DFT results

Task: estimate the rev-vdW-DF2//r2SCAN+rVV10 result for GaMe3 adsorbed on bare Si(100), with buckled dimers (p(2×2)) (molecularly adsorbed at 0.85 per nm²) (remark: the same calculation in r2SCAN+rVV10 missed its lab check; at best metastable, as a reacted form is lower in r2SCAN+rVV10).
Answer: adsorption energy (negative if bound) -0.53 eV

Task: estimate the ωB97M-V//ωB97X-D3(BJ) result for gas-phase elimination of an atomic chlorine anion from GeCl(NH2)⁻ to leave Ge(NH2) (remark: not checked against measurements).
Answer: dissociation energy at 0 K 1.11 eV